Compound	Space group	Functional	Remark	B_0 [GPa]
Ru₅CoAl₄	P4/mmm	PET-OMat-S (machine-learned potential)	-	196
ordered Mg₀.₂Hg₀.₄Zn₀.₄Se	C222₁	PET-OMat-S (machine-learned potential)	-	47
Ti₆TaAl₅	P2/m	MACE-MPA-0 (machine-learned potential)	-	127
TaCo₄Si₅	P4/mmm	HSE06	-	237
CdSc₄Sb₄Se	R3m	PET-MAD-S 1.6 (machine-learned potential)	-	47
Al₄NP₂As	P3m1	MACE-MPA-0 (machine-learned potential)	-	94
Al₂CuAgO₄	P6̄m2	MACE-MPA-0 (machine-learned potential)	-	164
Cu₂ZnGeS₄	P4̄2m	PET-OMAD-S (machine-learned potential)	-	82
LiHfIrSn	F4̄3m	BLYP	-	135
Nb₅Mo	Cmmm	PET-OMat-S (machine-learned potential)	-	181
Pd₂AgSn	P4/mmm	PBEsol	-	146
LaYMn2CSi2	Cm	PET-OMat-S (machine-learned potential)	-	98
Mn₂Co₅	R3̄m	SevenNet-0 (machine-learned potential)	-	315
TiCo₄Pt	F4̄3m	r2SCAN+rVV10	doubtful	216
Au₄Cu₃Hg	I4/mmm	MACE-MPA-0 (machine-learned potential)	-	116
ZrHf2N	P4/nmm	r2SCAN	-	145